compound  space group  case  functional  remark  result
Bi3(TeO6)(BO3)  P63  Te on Bi's site  r2SCAN with HSE06 band edges  -  ZPL for capture of a valence-band hole (initial charge state -3) 2.31 eV; d_FC (hole capture, initial charge state -3) 0.89 eV; average vibrational quantum for hole capture by a center of charge -3 36 meV; lower limit of the Huang-Rhys parameter for hole capture at q = -3 24.4; crossing-point barrier for nonradiative multiphonon hole capture by the center in charge state -3 0.57 eV; photoluminescence peak energy for radiative recombination of a valence-band hole with the defect in charge state -3 1.43 eV
CaGe4O9  C2, no. 5  V_Ca center  r2SCAN with HSE06 band edges  -  photoluminescence linewidth at 300 K for recombination of a conduction-band electron with the defect in charge state -1 0.74 eV
Ba3Hf2O7  I4/mmm  Al on Hf's site  r2SCAN with HSE06 band edges  further charges may be stable  (-/0) charge transition level above the VBM 1.12 eV; (-/0) charge transition level below the CBM 4.06 eV
orthorhombic MnCoSi  Pnma  dilute Sb solute  DFT-r2SCAN  it replaces Si  solution energy E_sol at solute saturation 1.73 eV; relaxation volume ΔV_rel 10.4 Å³ per solute atom
ordered Ge0.25Si0.75O2  P3221, no. 154  Sb_Ge center  DFT-HSE06  -  (0/+) charge transition level above the VBM 3.72 eV; (0/+) charge transition level below the CBM 3.25 eV; (-/0) charge transition level above the VBM 4.42 eV; (-/0) charge transition level below the CBM 2.55 eV
barite-type O4SSr  -  Cl_O center, Wyck. 4c, x/a = 0.2, y/b = 0.25, z/c = 0.54  r2SCAN with HSE06 band edges  -  number of singly occupied orbitals in the +1 charge state 0.00; number of singly occupied orbitals in the 0 charge state 1; number of singly occupied orbitals in the -1 charge state 0.00
P2PtSi3(20-3) surface  P1, no. 1  terminated by SiP over PtSi2P and, on the other side, terminated by PtSi2P over SiP  DFT-r2SCAN  -  mean surface energy γ 1.57 J/m2; average isotropic surface stress (positive = tensile) 0.2 N/m
ClDyO3Se  Pnma, no. 62  neutral V_Dy center, Dy-rich chemical potentials  DFT-r2SCAN  -  unrelaxed E_form 16.48 eV; change in total magnetic moment excluding 4f moments 1 Bohr magnetons
CuAu-ordered CuInS2  -  Sn_In center  r2SCAN with HSE06 band edges  -  number of singly occupied orbitals in the +1 charge state 0.00; number of singly occupied orbitals in the 0 charge state 1
GeSe2  Fdd2, no. 43  -  r2SCAN+rVV10  -  V/N 29.2 Å3/atom
LaNi2B2C  I4/mmm  (001) surface, ending in B over 2 Ni  DFT-r2SCAN  -  E_vac − E_F 5.23 eV
Ba3P2Se8  P21/c, no. 14  Na_Ba center, 4e site at (0.42, 0.52, 0.33), most favorable growth conditions for the defect  r2SCAN+rVV10 with HSE06 band edges  -  ΔE_f(q = +1) with the Fermi energy at the VBM 0.80 eV; ΔE_f(q = 0) with the Fermi energy at the VBM 0.92 eV; ΔE_f(q = -1) with the Fermi energy at the VBM 1.28 eV
In2GeS4  C2/m  (100) surface, ending in half a plane of Ge over S, from the bulk band edges  DFT-HSE06  -  valence band maximum below the vacuum level 5.28 eV
GaInO4Zn  P2/m, no. 10  (Si_Ga–Hf_In) defect complex, atomically ordered alloy  PBE0  -  complex binding energy for (Hf_In-Si_Ga)[2+] formed from Hf_In[+] + Si_Ga[+] (positive = bound) -0.13 eV
ordered BeTe0.5Se0.5  I-42d, no. 122  N_Se center  r2SCAN with HSE06 band edges  -  (-/0) charge transition level above the VBM 0.10 eV; (-/0) charge transition level below the CBM 2.86 eV
CuAl3As2Se2  P-4m2  Cu vacancy  DFT-HSE06  -  (-/0) charge transition level above the VBM 0.14 eV; (-/0) charge transition level below the CBM 1.89 eV